Simulation summary

Task: estimate the r2SCAN result for BaZn3O4 (No. 121).
Answer: ΔE_f -1.8 eV/atom

Task: estimate the r²SCAN+rVV10 result for Y2SbO5 (No. 2).
Answer: ΔE_f -3.1 eV/atom

Q: What does r2SCAN give for ZrTi2 (P6/mmm)?
A: The ΔE_f is 0.0 eV/atom.

Q: What does r2SCAN give for ZnAt2 (No. 164)?
A: The ΔE_f is -0.4 eV/atom.

Task: estimate the r2SCAN result for Mo3Ag2Si5 (P4/nmm).
Answer: ΔE_f -0.3 eV/atom

Task: estimate the r2SCAN result for Be3In2O4 (No. 115).
Answer: ΔE_f -2.1 eV/atom

Task: estimate the r2SCAN result for ZnRu2O5 (No. 15).
Answer: ΔE_f -1.2 eV/atom

Q: What does r2SCAN give for Ni5Rh6Be5 (No. 123)?
A: The ΔE_f is -0.4 eV/atom.